First-principles data

hexagonal La2O3 (space group P-3m1), Zr on La's site next to a vacancy of O, charge +2, spin 1/2, on the O site with 4 La at a mean 2.39 Å, about C3v symmetry by PBEsol on HSE06 geometries => combined contribution of all lanthanum atoms to the net spin magnetisation 0.64 electrons, combined contribution of all oxygen atoms to the net spin magnetisation 0.29 electrons, combined contribution of all zirconium atoms to the net spin magnetisation 0.07 electrons